First-principles data

A Zn atom (with a share of the trapped electrons; neighbours O at 1.96, 1.97 and 1.97 Å; nearest metal In at 2.73 Å; 2.45 Å from the defect) at interstitial H (charge -1; as a hydroxyl; nearest metals Zn at 2.4 Å, Zn at 2.6 Å, In at 2.8 Å, In at 2.8 Å and In at 2.9 Å) in amorphous InGaZnO$_{4}$ (a-InGaZnO$_{4}$) was studied in r²SCAN (remark: not checked against measurements; a learned potential made the glass; it may ionize in a larger cell; metals trap two of the electrons, and in HSE06 such forms are almost never as stable as charge +1; without the cell's charged background, about 0.2 eV higher per unit of positive charge; with the core hole its sign may differ), where its initial-state contribution to the Zn 1s binding energy shift from the average over Zn atoms in the defect-free film equals 0.38 eV and its ΔE$_{B}$(Zn 1s, initial state) with respect to the same site in the defect-free cell equals 0.74 eV.